Simulation summary

molybdenum (Im-3m), pair of substitutional Ti and P atoms on the Mo sublattice, cell with 108 lattice sites, actual separation 3.03 Å, nominal site separation 3.15 Å, 4 mutual host neighbours by r²SCAN => closest P-Mo contact 2.69 Å, P off-site displacement 0.07 Å